barium tetraphosphate (Ba3P4O13) [P-1], holes by HSE06 + spin-orbit coupling (remark: The holes are so heavy that they may hop rather than move in bands, which the calculation assumes) => maximum S²σ/τ at 300 K 3.0 ×10¹⁰ W/(m K² s), maximum S²σ/τ at 600 K 3.0 ×10¹⁰ W/(m K² s), maximum S²σ/τ at 900 K 3.4 ×10¹⁰ W/(m K² s)